orthorhombic Zn4S3Se [Amm2]
functional: r²SCAN+rVV10
theoretical density: 4.757 g cm⁻³
avg. NN distance rNN: 2.439 angstrom
lattice constant a: 7.047 angstrom
lattice constant b: 3.506 angstrom
c: 12.34 angstrom
⟨d⟩ from the Zn site to its 5 NNs: 2.505 angstrom